Within LDA (VWN), Ni2AgGa2 (#164) is found to have a N(E) within ~0.2 eV of E_F of 0.466 states/eV per atom.

Sc3Zn2Ga (P-3m1) (+1.6% biaxial strain in the (0001) plane) was studied in GGA-PBEsol, where its N(E) within ~0.2 eV of E_F equals 0.812 states/eV per atom, its E_strain equals 5.881 meV per atom and its avg. in-plane stress (+ = tension) equals 3.201 GPa.

Within vdW-DF3-opt1, HfCuSn (F-43m) is found to have a N(E) within ~0.2 eV of E_F of 0.501 states/eV per atom and a mean magnitude of the group velocity on the Fermi surface of 5.618 10⁵ m/s.

Within rMS-RPBEl, TaMoZn4 (#216) (on the lattice of ZrMoZn4) is found to have a N(E) within ~0.2 eV of E_F of 0.425 states/eV per atom.

Within GGA-PBEsol, hexagonal titanium diboride (-1.2% biaxial strain in the (10-10) plane) is found to have a N(E) within ~0.2 eV of E_F of 0.123 states/eV per atom, an E_strain of 5.134 meV per atom and an avg. in-plane stress (+ = tension) of -8.399 GPa.

In3NAsSb (P3m1) (-0.5% uniaxial strain along [1-100]) was studied in TM, where its N(E) within ~0.2 eV of E_F equals 0.173 states/eV per atom.

Within optB88-vdW, Ti3S2Se4 (#156) (+1% biaxial strain in the (0001) plane) is found to have a N(E) within ~0.2 eV of E_F of 0.245 states/eV per atom, an E_strain of 1.823 meV per atom and an avg. in-plane stress (+ = tension) of 1.349 GPa.

Within r2SCAN+SOC, MgPd5 (Cmmm) (+2.4% biaxial strain in the (001) plane, other dimensions held) is found to have a N(E) within ~0.2 eV of E_F of 1.032 states/eV per atom, an E_strain of 16.92 meV per atom and an avg. in-plane stress (+ = tension) of 6.905 GPa.

Within WC, La2ZnGa (#123) is found to have a N(E) within ~0.2 eV of E_F of 0.995 states/eV per atom and a mean magnitude of the group velocity on the Fermi surface of 3.390 10⁵ m/s.

NbZrCN (#160) was studied in r²SCAN, where its N(E) within ~0.2 eV of E_F equals 0.326 states/eV per atom, its mean magnitude of the group velocity on the Fermi surface equals 6.708 10⁵ m/s, its direction-averaged Drude plasma frequency equals 6.299 eV, its ħω_p,ab equals 6.873 eV, its intraband plasma frequency ω_p (E ∥ c) equals 4.953 eV and its product of resistivity and electron mean free path, averaged over directions equals 9.362 10⁻¹⁶ Ω m².

Within r2SCAN+rVV10, Cu2CdPbS2Te2 (#42) (at 2 GPa) is found to have a N(E) within ~0.2 eV of E_F of 0.241 states/eV per atom.

Nb3MoRu2 (#65) (-0.75% biaxial strain in the (001) plane) was studied in r²SCAN, where its N(E) within ~0.2 eV of E_F equals 0.676 states/eV per atom, its E_strain equals 2.406 meV per atom and its avg. in-plane stress (+ = tension) equals -3.155 GPa.